1. Al substituting for Si at the coincidence interface of Si-terminated CoSi2(111) with Ta-terminated WC-type TaN(0001), most stable site, one solute atom per 0.86 nm², matched at 7:12 surface cells, rotated by 10.9°, TaN strained by -2.2% and -2.2%: DFT (r2SCAN) (remark: an idealized interface, with no sites tried inside the TaN) d_min(Al-Co) at the Al solute 2.38 Å, d_min(Al-Si) at the Al solute 2.62 Å, QTAIM charge of the Al solute 2.17 e, V_Vor(Al solute) 14.1 Å³
2. Al substituting for Si at the Σ9 (221)[1-10] symmetric tilt grain boundary in fluorite CoSi2, solute at its minimum-energy site, area per solute 1.27 nm²: DFT (r2SCAN) d_min(Al-Co) at the Al solute 2.42 Å, d_min(Al-Si) at the Al solute 2.65 Å, QTAIM charge of the Al solute 2.12 e, V_Vor(Al solute) 15.4 Å³